First-principles data

formula, space group, case, functional, remark, substitution energy [eV]
zeta′-Au5Sn, -, "Al at the Sn position (Al_Sn), 1-in-4 replacement", GGA-PBE, doubtful, -0.5
rhombohedral Sb, #166, "substitutional As atom (As_Sb), 1-in-32 replacement", PET-MAD-S 1.6 (machine-learned potential), -, 0.1
InAlP2, #115, "Ge at the Al position (Ge_Al), 1-in-8 replacement", MACE-MPA-0 (machine-learned potential), -, 1.7
Al2B2N2AsP, #187, "Se at the P position (Se_P), 1-in-4 replacement", SevenNet-0+D3(BJ) (machine-learned potential), -, 0.6
TaW3Si8, #123, "Mo at the W position (Mo_W) (site 2 of 2), 1-in-6 replacement", GGA-PBEsol, -, -0.4
WMoS2Se2, P-6m2, "Sc substituting for W, 1 in 4", PBE+D3(BJ), -, -0.2
ScAlN2, #12, "S at the N position (S_N) (next to 3 Al and 3 Sc), 1-in-24 replacement", r²SCAN, -, 2.5
HfTi7Si8, #6, "Zr at the Ti position (Zr_Ti) (site 7 of 7), 1-in-14 replacement", SevenNet-l3i5 (machine-learned potential), -, 0.0
Ru2CoNiAl4, #166, "Mn at the Ru position (Mn_Ru), 1-in-8 replacement", PET-OMat-S (machine-learned potential), -, 1.2
Cu2ZnO4, #70, "Ag at the Cu position (Ag_Cu), 1-in-8 replacement", GGA-PBE, doubtful, 1.4
Si3GeO8, #148, "Al at the Si position (Al_Si), 1-in-6 replacement", MACE-MPA-0 (machine-learned potential), -, -0.1
CoNiSi4, #166, "Au at the Ni position (Au_Ni), 1-in-4 replacement", PET-OMat-S (machine-learned potential), -, 2.0
Al2PSb, #115, "Zn at the Al position (Zn_Al), 1-in-16 replacement", PW91, doubtful: it includes the strain energy of another functional's geometry, 0.8
Si2CGe, #156, "P at the C position (P_C), 1-in-9 replacement", GGA-PBEsol, doubtful, -0.9
B2NP, P3m1, "Ge substituting for P, 1 in 9", r²SCAN, -, 2.5
InGa2SbBi2, #156, "Ge at the Ga position (Ge_Ga) (next to 4 Bi), 1-in-8 replacement", GGA-PBEsol, -, 0.6
NiCuSi, #216, "Zn at the Cu position (Zn_Cu), 1-in-8 replacement", GGA-PBEsol, -, -0.3
W2C, P-31m, "F substituting for C (site 1 of 2), 1 in 9", GGA-PBE, -, 3.1
In2GaAlSb4, #156, "Mg at the In position (Mg_In) (site 1 of 2), at a (0001) biaxial strain of -2.4% (ordered structure's axes), site fraction 1/8", GGA-PBE, doubtful: it includes the strain energy of another functional's geometry, -0.4
Zr3TiC4, Pm-3m, "B substituting for C (next to 6 Zr), 1 in 16", r²SCAN, -, 1.6
C15 ZrMo2, #227, "Mn at the Mo position (Mn_Mo), 1-in-16 replacement", AM05, doubtful: it includes the strain energy of another functional's geometry, 0.1
In6P5Sb, P1, "Si substituting for P (site 4 of 5), 1 in 15", PET-OMAD-S (machine-learned potential), -, 1.3
Cd3SSeTe, #156, "Br at the S position (Br_S) (site 2 of 2), 1-in-6 replacement", r²SCAN, -, 0.7
Al3As2Sb, #156, "Te at the As position (Te_As) (site 1 of 2), 1-in-8 replacement", PET-OMat-S+D3(BJ) (machine-learned potential), -, 0.6
Mg2PCl, #160, "Se at the Cl position (Se_Cl), at a (0001) biaxial strain of +1.2% (ordered structure's axes), site fraction 1/7", GGA-PBEsol, doubtful: it includes the strain energy of another functional's geometry, 0.8
HfTaTe4, #10, "Bi at the Te position (Bi_Te) (next to 2 Hf and 1 Ta), 1-in-16 replacement", r2SCAN+D3(BJ), -, 1.4
VSi3C4, #156, "B at the C position (B_C) (site 4 of 4), 1-in-16 replacement", SevenNet-l3i5 (machine-learned potential), -, 1.4
YbBiSb, #38, "Pb at the Sb position (Pb_Sb) (next to 4 Bi, 2 Sb and 6 Yb), 1-in-12 replacement", SevenNet-0 (machine-learned potential), -, 0.3
Ga6N5P, #156, "Ge at the N position (Ge_N) (site 2 of 5), 1-in-15 replacement", revTPSS, doubtful: it includes the strain energy of another functional's geometry, 3.3
Li2AgSb, #63, "Bi at the Sb position (Bi_Sb), 1-in-8 replacement", WC, doubtful: it includes the strain energy of another functional's geometry, 0.3
ZrTaTe4, #164, "Cr at the Ta position (Cr_Ta), 1-in-4 replacement", PET-OMat-S (machine-learned potential), doubtful: it includes the strain energy of another functional's geometry, 0.4
InGa2AlO6, #146, "Sn at the Ga position (Sn_Ga) (site 2 of 2), 1-in-8 replacement", SevenNet-0 (machine-learned potential), -, 1.4